Relaxed structures from a DFT study of interstitial K in B4C (Cm)

They can include metastable forms and reference structures, such as a clean host or a free molecule. Learned potentials proposed many of the starting structures, and made any amorphous part.

A periodic cell (B96C24K, net moment 1 μB), relaxed in r2SCAN with forces of up to 0.33 eV/Å left:
121
Lattice="-4.8622 0 8.8409 -8.7521 -5.594 -0.0004 8.7521 -5.594 0.0004" pbc="T T T"
C -7.042 -5.6 0.009
B 0.904 -9.739 0.502
B 0.924 -7.061 0.469
B -3.485 -6.968 0.536
B 5.258 -6.964 0.497
B -3.479 -4.237 0.541
B 5.256 -4.237 0.491
B 0.922 -4.147 0.478
B 0.897 -1.457 0.512
B -1.994 -9.307 1.334
B -1.977 -7.514 1.333
B 2.39 -6.508 1.327
B -6.37 -4.701 1.346
B 2.39 -4.702 1.328
B -1.973 -3.692 1.344
B -1.991 -1.897 1.336
B -0.562 -10.266 1.362
B -4.949 -7.487 1.407
B 3.8 -7.504 1.384
B -6.375 -6.504 1.351
B -0.548 -6.523 1.393
B -0.548 -4.679 1.395
B -4.946 -3.713 1.413
B 3.798 -3.7 1.385
B -0.565 -0.93 1.367
B 0.948 -7.037 2.247
B 5.297 -6.977 2.233
B 5.297 -4.225 2.227
B 0.932 -9.775 2.268
B -3.418 -6.99 2.262
B -3.415 -4.215 2.265
B 0.947 -4.167 2.252
B 0.927 -1.425 2.271
B -2.563 -8.416 2.782
B -8.892 -5.599 2.79
B -6.91 -5.601 2.76
B 1.802 -5.603 2.769
B -2.562 -2.787 2.786
B -4.362 -8.406 2.873
B 0.027 -5.603 2.861
B -4.359 -2.798 2.876
C 5.282 -5.595 2.997
C 1.045 -8.399 3.12
C -3.232 -5.604 3.064
C 1.035 -2.803 3.12
B -4.566 -5.602 3.515
B 3.976 -5.592 3.503
B -0.304 -8.443 3.6
B -0.308 -2.759 3.619
C -5.889 -5.6 4.045
C -1.646 -8.411 4.08
C -9.854 -5.605 4.071
C 2.698 -5.602 4.091
C -1.654 -2.801 4.087
B 6.154 -5.603 4.309
C -5.092 -8.413 4.372
B 1.93 -8.375 4.442
B -2.403 -5.607 4.403
C -0.679 -5.606 4.367
C -5.084 -2.791 4.375
B 1.925 -2.827 4.437
B -1.521 -9.827 4.911
B -5.876 -7.005 4.93
B -1.545 -7.048 4.917
B 2.822 -6.944 4.937
B 2.812 -4.258 4.934
B -5.864 -4.198 4.931
B -1.552 -4.164 4.919
B -1.494 -1.386 4.921
K -7.883 -5.599 5.127
B -4.447 -9.304 5.726
B -0.029 -6.487 5.736
B -0.032 -4.725 5.732
B -4.431 -1.903 5.728
B -3.09 -10.278 5.796
B -4.415 -7.509 5.762
B -2.986 -6.518 5.847
B -2.985 -4.697 5.845
B -4.406 -3.7 5.767
B -3.083 -0.917 5.786
B 1.435 -7.388 5.873
B 1.424 -3.805 5.871
B -7.381 -7.702 6.003
B -7.377 -3.485 6.012
B -8.97 -7.268 6.353
B -8.968 -3.909 6.383
B -1.718 -9.847 6.699
B -5.846 -7.008 6.702
B -1.461 -7.026 6.659
B 2.958 -6.94 6.691
B 2.946 -4.257 6.69
B -5.842 -4.191 6.704
B -1.462 -4.187 6.655
B -1.717 -1.355 6.707
B -4.93 -8.416 7.211
B -0.591 -5.604 7.195
B -4.916 -2.783 7.212
B -9.408 -5.605 7.294
B -2.383 -5.603 7.327
B -6.693 -8.465 7.378
C -1.136 -8.446 7.396
B -11.222 -5.612 7.416
C -1.153 -2.765 7.379
B -6.681 -2.733 7.386
C -5.769 -5.6 7.501
C 3.079 -5.599 7.511
B -2.599 -8.583 7.67
B -2.571 -2.614 7.769
B -7.1 -5.605 8.037
B 1.723 -5.6 7.965
C -3.877 -8.413 8.422
C -3.88 -2.785 8.44
C 0.375 -5.601 8.468
C -8.435 -5.601 8.561
B -9.214 -8.379 8.817
C -7.471 -8.419 8.826
B -13.586 -5.598 8.825
B -4.852 -5.602 8.813
C -3.114 -5.601 8.797
B -9.204 -2.826 8.826
C -7.463 -2.783 8.833
